First-principles data

## an isolated pair of neutral La and Ir atoms, lowest electronic state found, head-on collision, by centre-of-mass energy
scalar-relativistic ωB97M-V results
remark: not checked against measurements
distance of closest approach (at 1000 eV): 0.769 Å
distance of closest approach (at 3000 eV): 0.569 Å

## neon–cesium neutral-atom pair in isolation, lowest electronic state found, head-on collision, by centre-of-mass energy
scalar-relativistic LDA results
remark: not checked against measurements
distance of closest approach (at 1 eV): 2.204 Å
distance of closest approach (at 3 eV): 1.934 Å
distance of closest approach (at 10 eV): 1.605 Å
distance of closest approach (at 30 eV): 1.284 Å
distance of closest approach (at 100 eV): 0.983 Å
distance of closest approach (at 300 eV): 0.751 Å

## argon–rubidium neutral-atom pair in isolation, lowest electronic state found, head-on collision, by centre-of-mass energy
scalar-relativistic PBE0 results
remark: not checked against measurements
distance of closest approach (at 1000 eV): 0.540 Å
distance of closest approach (at 3000 eV): 0.3661 Å

## selenium–platinum neutral-atom pair in isolation, lowest electronic state found, head-on collision, by centre-of-mass energy
scalar-relativistic ωB97M-V results
remark: not checked against measurements; lacks spin-orbit coupling, which matters here
distance of closest approach (at 1 eV): 1.751 Å
distance of closest approach (at 3 eV): 1.694 Å
distance of closest approach (at 10 eV): 1.569 Å
distance of closest approach (at 30 eV): 1.392 Å
distance of closest approach (at 100 eV): 1.155 Å

## an isolated pair of neutral Sn and W atoms, lowest electronic state found, head-on collision, by centre-of-mass energy
scalar-relativistic ωB97M-V results
remark: not checked against measurements
distance of closest approach (at 300 eV): 0.986 Å
distance of closest approach (at 1000 eV): 0.741 Å
distance of closest approach (at 3000 eV): 0.546 Å

## an isolated pair of neutral F and Tl atoms, lowest electronic state found, head-on collision, by centre-of-mass energy
scalar-relativistic ωB97M-V results
remark: not checked against measurements; lacks spin-orbit coupling, which matters here
distance of closest approach (at 1 eV): 1.543 Å
distance of closest approach (at 3 eV): 1.494 Å
distance of closest approach (at 10 eV): 1.379 Å
distance of closest approach (at 30 eV): 1.210 Å
distance of closest approach (at 100 eV): 0.968 Å

## lithium–manganese neutral-atom pair in isolation, lowest electronic state found, head-on collision, by centre-of-mass energy
scalar-relativistic MP2 results
remark: not checked against measurements; less sure, as one determinant describes the pair poorly
distance of closest approach (at 3 eV): 1.665 Å

## vanadium–hafnium neutral-atom pair in isolation, lowest electronic state found, head-on collision, by centre-of-mass energy
scalar-relativistic r2SCAN results
remark: not checked against measurements; r2SCAN's free V atom has a configuration that isn't the lowest in CCSD(T); lacks spin-orbit coupling, which matters here
distance of closest approach (at 1 eV): 1.672 Å
distance of closest approach (at 3 eV): 1.598 Å
distance of closest approach (at 10 eV): 1.455 Å
distance of closest approach (at 30 eV): 1.272 Å
distance of closest approach (at 100 eV): 1.041 Å

## molybdenum–tungsten neutral-atom pair in isolation, lowest electronic state found, head-on collision, by centre-of-mass energy
scalar-relativistic PBE0 results
remark: not checked against measurements
distance of closest approach (at 300 eV): 0.936 Å
distance of closest approach (at 1000 eV): 0.710 Å
distance of closest approach (at 3000 eV): 0.523 Å

## carbon–vanadium neutral-atom pair in isolation, lowest electronic state found, head-on collision, by centre-of-mass energy
scalar-relativistic r2SCAN results
remark: not checked against measurements; r2SCAN's free V atom has a configuration that isn't the lowest in CCSD(T)
distance of closest approach (at 1 eV): 1.214 Å
distance of closest approach (at 3 eV): 1.164 Å
distance of closest approach (at 10 eV): 1.053 Å
distance of closest approach (at 30 eV): 0.900 Å
distance of closest approach (at 100 eV): 0.704 Å
distance of closest approach (at 300 eV): 0.522 Å

## an isolated pair of neutral Y and Ta atoms, lowest electronic state found, head-on collision, by centre-of-mass energy
scalar-relativistic ωB97M-V results
remark: not checked against measurements
distance of closest approach (at 300 eV): 0.937 Å
distance of closest approach (at 1000 eV): 0.695 Å
distance of closest approach (at 3000 eV): 0.514 Å

## cobalt–thallium neutral-atom pair in isolation, lowest electronic state found, head-on collision, by centre-of-mass energy
scalar-relativistic PBE0 results
remark: not checked against measurements
distance of closest approach (at 300 eV): 0.891 Å
distance of closest approach (at 1000 eV): 0.661 Å
distance of closest approach (at 3000 eV): 0.4837 Å